{"formula": "pristine Cu2O(111)", "case": "surface O atom (bonded to Cu, and to C and Ga of the adsorbate; 0.8 Å above the adsorbate-free surface's top heavy atom) beside reacted GaEt3 (split into C4H10Ga (on O) and C2H5CuO (with CuO from the slab, with no bond to the surface)), adsorbate coverage of 0.81 per nm²", "xc": "r²SCAN+rVV10", "remark": "another termination may be more stable; the surface is metastable, as it has a lower form; includes a rearrangement of the slab; other products may be lower", "O–Cu bond length [angstrom]": 1.96, "bond length between surface O and adsorbate C [angstrom]": 1.44, "bond length between surface O and adsorbate Ga [angstrom]": 1.98}